Crystal  Space group  Case  Method  Result
Ta3NbFe4Co4Ga4  P-43m  -  PBEsol  cell parameter a 5.860 Å; density ρ 11.34 g cm⁻³; average nearest-neighbor distance ⟨d_NN⟩ 2.535 Å; min. Ga–1NN distance 2.533 Å; longest Ga bond length in the first coordination shell 2.539 Å
Mg2Pb3Se3S2  Imm2  +0.75% [100] uniaxial strain  HSE06  cell parameter a 4.081 Å; length of lattice vector b 5.915 Å; lattice parameter c 20.71 Å; density ρ 6.450 g cm⁻³; average nearest-neighbor distance ⟨d_NN⟩ 2.780 Å; min. Pb–1NN distance 2.842 Å